Calculated properties

Compound  Space group  System  Method  Result
AlCo₂Si₂  No. 164  +3% biaxial strain in the (0001) plane, other dimensions held  PET-OMat-S (machine-learned potential)  total energy per atom referenced to zero strain 23.99 meV per atom; average of the two in-plane principal stresses (tension taken as positive) 9.474 GPa
rhombohedral TiBaO₃  No. 160  +0.75% uniaxial strain along [11-20]  r2SCAN  total energy per atom referenced to zero strain 0.284 meV per atom; uniaxial stress (tension positive) 0.896 GPa
Zn6TiO8  Fm-3m  +1.5% uniaxial strain along [111], other dimensions held  WC  total energy per atom referenced to zero strain 1.705 meV per atom; uniaxial stress (tension positive) 3.719 GPa
CdCN₂  No. 166  +1.2% shear strain between [11-20] and [1-100]  PET-OMAD-S (machine-learned potential)  total energy per atom referenced to zero strain 0.171 meV per atom; shear stress component 0.337 GPa
wurtzite CdS  P63mc  -1% uniaxial strain along [11-20]  vdW-DF-C09  total energy per atom referenced to zero strain 0.291 meV per atom; uniaxial stress (tension positive) -0.405 GPa
KTaO3  Pm-3m  +1.2% shear strain between [110] and [001]  AM05  total energy per atom referenced to zero strain 0.563 meV per atom; shear stress component 1.209 GPa
ZrS  P4/nmm  +2% biaxial strain in the (001) plane, other dimensions held  HSE03  total energy per atom referenced to zero strain 12.53 meV per atom; average of the two in-plane principal stresses (tension taken as positive) 5.625 GPa
SnB₂TiO₆  No. 148  -1.6% biaxial strain in the (11-20) plane  MACE-MPA-0 (machine-learned potential)  total energy per atom referenced to zero strain 3.802 meV per atom; average of the two in-plane principal stresses (tension taken as positive) -3.390 GPa
TiAg₄Te₄  No. 121  -4.5% biaxial strain in the (110) plane, other dimensions held  BLYP  total energy per atom referenced to zero strain 31.48 meV per atom; average of the two in-plane principal stresses (tension taken as positive) -3.830 GPa
GaInS₂Se  No. 8  +2.25% biaxial strain in the (001) plane, other dimensions held  MACE-MPA-0 (machine-learned potential)  total energy per atom referenced to zero strain 5.434 meV per atom; average of the two in-plane principal stresses (tension taken as positive) 1.393 GPa
ordered In₀.₇₅Al₀.₂₅P  No. 160  +0.75% shear strain between [11-20] and [0001]  PBEsol  total energy per atom referenced to zero strain 0.129 meV per atom; shear stress component 0.229 GPa
TiO₂(B)  -  -0.5% uniaxial strain along [010]  GFN1-xTB (tight binding)  total energy per atom referenced to zero strain 0.147 meV per atom; uniaxial stress (tension positive) -0.905 GPa
Cs2Cd2SnTe4  C2/m  -2% uniaxial strain along [100]  PBEsol  total energy per atom referenced to zero strain 1.729 meV per atom; uniaxial stress (tension positive) -0.758 GPa
WAs₂  No. 12  +2% uniaxial strain along [010]  PET-OMat-S (machine-learned potential)  total energy per atom referenced to zero strain 2.885 meV per atom; uniaxial stress (tension positive) 2.575 GPa
BaPbI  R-3m  +3% uniaxial strain along [11-20]  MACE-MPA-0+D3(BJ) (machine-learned potential)  total energy per atom referenced to zero strain 2.238 meV per atom; uniaxial stress (tension positive) 0.561 GPa
HZnOF  No. 62  +1.5% shear strain between [100] and [010]  r2SCAN  total energy per atom referenced to zero strain 0.235 meV per atom; shear stress component 0.537 GPa
ordered In₀.₇₅Ga₀.₂₅Se₀.₅S₀.₅  No. 160  -1% biaxial strain in the (0001) plane  rev-vdW-DF2  total energy per atom referenced to zero strain 1.616 meV per atom; average of the two in-plane principal stresses (tension taken as positive) -0.914 GPa
ordered Hf₀.₂₅Zr₀.₅Ti₀.₂₅O₂  No. 121  -1% biaxial strain in the (001) plane  r2SCAN  total energy per atom referenced to zero strain 3.656 meV per atom; average of the two in-plane principal stresses (tension taken as positive) -5.394 GPa
SnHgCu₂S₄  No. 121  +2% uniaxial strain along [110], other dimensions held  PET-OMat-S (machine-learned potential)  total energy per atom referenced to zero strain 2.716 meV per atom; uniaxial stress (tension positive) 1.969 GPa
ordered Mg₀.₅Zn₀.₅Se₀.₅S₀.₅  No. 1  +2.4% biaxial strain in the (001) plane  LDA  total energy per atom referenced to zero strain 7.142 meV per atom; average of the two in-plane principal stresses (tension taken as positive) 2.214 GPa
K2HfTeO6  Fm-3m  -1.2% uniaxial strain along [001]  SevenNet-l3i5 (machine-learned potential)  total energy per atom referenced to zero strain 1.962 meV per atom; uniaxial stress (tension positive) -4.056 GPa
ordered KLiSe₀.₅Te₀.₅  No. 99  +1.2% uniaxial strain along [110]  PBEsol  total energy per atom referenced to zero strain 0.423 meV per atom; uniaxial stress (tension positive) 0.467 GPa
zinc-blende ZnSe  No. 216  +0.5% uniaxial strain along [110]  PBEsol  total energy per atom referenced to zero strain 0.117 meV per atom; uniaxial stress (tension positive) 0.393 GPa
SnZnAg₂S₄  No. 7  +1.5% biaxial strain in the (001) plane, other dimensions held  PET-MAD-S 1.6 (machine-learned potential)  total energy per atom referenced to zero strain 4.041 meV per atom; average of the two in-plane principal stresses (tension taken as positive) 1.791 GPa
Pd₅Ti₃  No. 123  -1.5% biaxial strain in the (001) plane  MEAM (force field)  total energy per atom referenced to zero strain 3.134 meV per atom; average of the two in-plane principal stresses (tension taken as positive) -2.145 GPa
YHBrI  No. 186  -2% uniaxial strain along [0001]  LDA  total energy per atom referenced to zero strain 1.133 meV per atom; uniaxial stress (tension positive) -0.752 GPa
wolframite InTaO4  P2/c  -0.5% biaxial strain in the (001) plane  vdW-DF3-opt1  total energy per atom referenced to zero strain 0.690 meV per atom; average of the two in-plane principal stresses (tension taken as positive) -1.453 GPa
Zn2Mg2SeTe3  R3m  +2% uniaxial strain along [11-20], other dimensions held  PBEsol  total energy per atom referenced to zero strain 2.569 meV per atom; uniaxial stress (tension positive) 1.408 GPa
Sr2CuZnO4  P4/mmm  -1% biaxial strain in the (001) plane  CHGNet 0.3.0 (machine-learned potential)  total energy per atom referenced to zero strain 1.203 meV per atom; average of the two in-plane principal stresses (tension taken as positive) -1.299 GPa
half-Heusler IrZrSb  -  -2.4% biaxial strain in the (001) plane  LDA  total energy per atom referenced to zero strain 21.30 meV per atom; average of the two in-plane principal stresses (tension taken as positive) -7.036 GPa
MgZr₂ScN  No. 123  +2.4% biaxial strain in the (001) plane  PET-OMat-S (machine-learned potential)  total energy per atom referenced to zero strain 15.90 meV per atom; average of the two in-plane principal stresses (tension taken as positive) 5.489 GPa
Ga₄In₃P₆As  No. 160  +3% biaxial strain in the (0001) plane  r2SCAN  total energy per atom referenced to zero strain 19.82 meV per atom; average of the two in-plane principal stresses (tension taken as positive) 4.389 GPa